1. Sr$_2$Ni(SeO$_3$)$_3$ (space group P-1, #2): r2SCAN+U effective electron mass along a direction 7° from [010] 3.2 m₀, electron effective mass along an axis tilted 21 degrees from [111] 6.5 m₀
2. CsRbBeBr$_4$ (space group P2$_1$/m, #11): r2SCAN+rVV10 effective electron mass m*$_e$ (∥ [10−1]) 0.34 m₀, electron effective mass along an axis tilted 25 degrees from [101] 0.35 m₀, electron effective mass m$_e$* along the b direction 0.36 m₀